Simulation summary

* diffusion of the pair of substitutional P and a vacancy on Si sites along the Σ11 (113)[1-10] symmetric tilt grain boundary in fluorite CoSi2: PBEsol (remark: not checked against measurements) segregation energy of the defect from the CoSi2 lattice interior (negative = trapped at the boundary) -1.60 eV
* diffusion of the interstitial O along the coincidence interface of Si-terminated CoSi2(111) with Ta-terminated WC-type TaN(0001), near-coincidence 7:12 cell, rotated through 10.9°, TaN layer under -2.2% and -2.2% in-plane strain: RPBE (remark: the same calculation in r2SCAN missed its lab check; an idealized interface) segregation energy of the defect from the CoSi2 lattice interior (negative = trapped at the boundary) -1.48 eV